{"compound": "low-density non-crystalline InGaZnO4 (mass density 5.53 g/cm³)", "system": "O atom (bonded to 1 In and 2 Ga; 3.21 Å from the defect) at interstitial H (charge -1; as H on metal; nearest metals In at 1.7 Å, Ga at 2.9 Å, In at 2.9 Å, Ga at 3.4 Å and Ga at 3.5 Å)", "method": "r2SCAN meta-GGA", "remark": "such values missed their lab check; a learned potential made the glass; usually not the lowest form at this charge; includes a lasting rearrangement of the glass", "¹⁷O quadrupole coupling C_Q (eQV_zz/h) [MHz]": 3.81, "EFG asymmetry parameter η": 0.38}